Calculated properties

With PBEsol, we obtain for ordered Sc0.25In0.75N [P-43m, cubic] a volume of 15.2 Å³ per atom.
Calculations on CaMg5P4 [P-3m1, trigonal] (+1.6% (0001) biaxial strain) with r2SCAN yield a lattice constant a of 4.254 Å, a lattice constant c of 13.37 Å, a density of 2.262 g/cm³, a mean distance to the nearest neighbour of 2.647 Å, a shortest distance from Ca to its first shell of neighbours of 3.021 Å and a longest distance from Ca to its first shell of neighbours of 3.021 Å.
With r2SCAN+D3(BJ), we obtain for PtSe2O8 [C2/m] (remark: doubtful: it relaxed to a cell whose proportions differ from the given one's by over 8%) an energy of formation of -0.47 eV per atom.
Calculations on TiWPtAl3 [Amm2, orthorhombic] ([010] axis strained uniaxially by -3%) with r2SCAN (remark: without LO-TO splitting) yield a top optical phonon of 381 cm⁻¹.
In the lab, Ca2Sn (PbCl2 type, Pnma) shows a band gap of 0.9 eV. With r2SCAN+D3(BJ), we obtain for cubic Ca2Sn a calculated band gap of 0.88 eV.
With HSE06, we obtain for NiSnSb [R-3m, rhombohedral] (remark: doubtful: it includes the strain energy of another functional's geometry) an energy of formation of -0.12 eV per atom.
Calculations on Pt2InF8 [C2/m] (+3% biaxial strain in the (010) plane, other dimensions held) with MS-B86bl yield a density of states within about 0.4 eV of the Fermi level of 0.223 states/eV per atom.
Calculations on Mg2Zn2STe3 [Cm, monoclinic] with vdW-DF3-opt2 yield a volume of 28.3 Å³ per atom.
With r2SCAN, we obtain for ordered Sc0.75Ga0.25N [Pmmm, orthorhombic] a density of 4.912 g/cm³, a mean distance to the nearest neighbour of 2.201 Å, a lattice constant a of 3.146 Å, a lattice constant b of 4.485 Å, a lattice constant c of 6.245 Å and a mean distance from the Ga site to its 6 nearest neighbours of 2.202 Å.
Calculations on RbRhF6 [R-3m] with SCAN+rVV10 yield a net moment of 0.25 μB per atom.
In experiments on In2Te (phase not stated), the density is 6.47 g/cm³. Calculations on In2Te [C2/m, monoclinic] with PBEsol yield a lattice constant a of 12.94 Å, a lattice constant b of 4.348 Å, a lattice constant c of 6.279 Å, a density of 6.717 g/cm³, a mean distance to the nearest neighbour of 3.044 Å and a β of the conventional cell of 90.72 °.
Calculations on Li2AuAs [P6_3/mmc, hexagonal] with r2SCAN+SOC yield a density of states within about 0.2 eV of the Fermi level of 0.065 states/eV per atom.